First-principles data

According to r²SCAN+rVV10, Ca3IrAl3Si2 (P-62m) (remark: doubtful) has a mean density of states in a window of roughly ±0.2 eV centred on EF of 0.656 states/eV per atom.